formula & space group & method & ρλ perpendicular to the c-axis [10⁻¹⁶ Ω m²] & ρλ along the c-axis [10⁻¹⁶ Ω m²] & mixing energy relative to Cd and Mg in the P63/mmc structure [meV per atom] \\
\hline
hexagonal CdMg$_5$ & P-62m, #189 & GGA-PBEsol & 12.40 & 9.123 & -48.10 \\